Simulation summary

According to r²SCAN, a Zn atom (bonded to 4 O; 3.92 Å from the defect) at an O vacancy (charge +2; the missing O was bonded to 1 In and 2 Ga; nearest metals Ga at 2.1 Å, In at 2.2 Å, Ga at 2.4 Å, Zn at 3.0 Å and Ga at 3.0 Å) in amorphous InGaZnO4 (cooled at 270 K/ps) (remark: such values missed their lab check; a learned potential made the glass; includes a lasting rearrangement of the glass; the sign means little, as η is near 1) has a C_Q(⁶⁷Zn) of -22.5 MHz and a quadrupolar asymmetry of 0.95.